Simulation summary

formula, symmetry, system, method, remark, result
Al5PAsSb3, R3m, -, mTASK, -, computed lowest direct band-gap energy E_dir 1.946 eV
Ba2LaNbO6, "C2/m, no. 12", "Ir at the Nb position (Ir_Nb), site fraction 1/4", optB88-vdW, doubtful: it includes the strain energy of another functional's geometry, substitution energy E_sub 7.48 eV
Hf3NbAl2C2, "P3m1, no. 156", "Zn at the Al position (Zn_Al) (next to 6 Al, 3 Hf and 3 Nb), site fraction 1/8", MS-B86bl, doubtful: it includes the strain energy of another functional's geometry, substitution energy E_sub 0.81 eV
KGdS2, "R-3m, no. 166", "(11-20) face, film 4.0 angstroms in thickness", HSE06 hybrid DFT, -, E_vac − E_VBM 5.70 eV
orthorhombic tungsten monophosphide, -, "(010) face, film 9.7 angstroms in thickness", optB88-vdW, doubtful: it includes the strain energy of another functional's geometry, surface energy per unit area 2.19 J m-2
Mg2Zr2Ti, "I4/mmm, no. 139", "(110) face, film 8.5 angstroms in thickness", SCAN+rVV10, -, density of states N(E) averaged over approximately EF ± 0.2 eV 1.163 states/eV per atom
L12 NbRu3, "Pm-3m, no. 221", "Ir at the Nb position (Ir_Nb), site fraction 1/8", r2SCAN meta-GGA, doubtful, substitution energy E_sub 0.98 eV
GaAl3P3Sb, "P3m1, no. 156", -, r2SCAN meta-GGA, -, length of lattice vector a 3.977 Å; lattice parameter c 13.15 Å
Hf2GeAs3, P-4m2, "neutral Hf vacancy, 24-atom cell, from the pure elements", OFR2, doubtful: it includes the strain energy of another functional's geometry, formation enthalpy 4.61 eV
Fe2CoGe, F-43m, -, r2SCAN+rVV10, -, mean atomic volume 11.4 Å3/atom
MgAg5Ga6, "C2/m, no. 12", "neutral Mg-on-Ag antisite defect (Mg_Ag) (next to 6 Ag and 6 Ga), supercell size: 36 atoms, reference: pure elements", r2SCAN-L, doubtful: it includes the strain energy of another functional's geometry, formation enthalpy -0.30 eV
KCO2H, "Cmcm, no. 63", "(100) face, film 11.7 angstroms in thickness", HSE06 hybrid DFT, -, CBM depth below vacuum 1.65 eV
YScPd2, Fm-3m, "neutral Y-on-Sc antisite, 32-atom cell, from the pure elements", r2SCAN+SOC, -, formation enthalpy 0.00 eV
SnGe5Si2, "Pm, no. 6", "neutral Ge-on-Sn antisite defect (Ge_Sn), supercell size: 32 atoms, reference: pure elements", TPSS, doubtful: it includes the strain energy of another functional's geometry, formation enthalpy -0.45 eV
Ba3YSb2O9, P-3m1, "neutral O vacancy (next to 2 Sb), 30-atom cell, from the pure elements", DFT (PBEsol), -, formation enthalpy 2.98 eV
CsICl6, "R-3m, no. 166", -, HSE06 hybrid DFT, -, formation enthalpy -0.65 eV/atom
IrGe, "Pnma, no. 62", "(100) face, film 8.3 angstroms in thickness", DFT-LDA, doubtful: it includes the strain energy of another functional's geometry, surface energy per unit area 2.48 J m-2
Sc3AsTe2, C2/c, -, PET-OMAD-S (machine-learned potential), without LO-TO splitting, ω_max(Γ) 251 cm^-1
Ba2Pt, "R-3m, no. 166", "(11-20) face, film 11.3 angstroms in thickness", SevenNet-l3i5 (machine-learned potential), -, surface energy per unit area 0.31 J m-2
MgCuSb, "Pnma, no. 62", "Mn at the Cu position (Mn_Cu), site fraction 1/8", r2SCAN meta-GGA, -, density of states N(E) averaged over approximately EF ± 0.4 eV 0.185 states/eV per atom; spin polarization P close to the Fermi level -42.74 %; net spin magnetization integrated over the cell 4.17 μB; maximum spin magnetic moment on a single atom 3.941 μB
Nb4CoIr3, "Pm, no. 6", -, r2SCAN meta-GGA, doubtful: the cell and its end members may not have kept one structure, "energy of mixing ΔE_mix (reference states: NbCo and NbIr, both in space group Pnma) 14.10 meV per atom"
InAl4P5, "I-4m2, no. 119", "Cd at the In position (Cd_In), site fraction 1/5", PET-OMat-S+D3(BJ) (machine-learned potential), -, substitution energy E_sub 0.74 eV
Sc3Pd2Ni, "P-3m1, no. 164", "(10-10) face, film 7.9 angstroms in thickness", r2SCAN meta-GGA, -, vacuum work function 3.31 eV
Ti5VAu2, "P-4m2, no. 115", "neutral vanadium vacancy (Vac_V), simulation box of 32 atoms", r2SCAN meta-GGA, -, average outward relaxation of the first-neighbor shell around the defect 0.005 Å; maximum displacement of a host atom from its unrelaxed position 0.062 Å